| Formula | Case | Method | Remark | ΔEb for hole capture, q = 0 (classical, from potential energy curves along the configuration coordinate) [eV] | Hole capture barrier from Marcus theory (initial charge state 0) [eV] |
|---|---|---|---|---|---|
| monoclinic hafnium oxide | O-site F neighboring a H interstitial defect, on the O site with 3 Hf neighbours at a mean 2.08 Å, net spin 1 μB at charge +1 and 0 μB at charge 0, in a metastable form at charge +1 | HISS | one charge is never the lowest (negative U); one vibration describes it poorly; the host also self-traps holes; such barriers missed their lab check, and real ones can be far lower | 0.23 | 0.05 |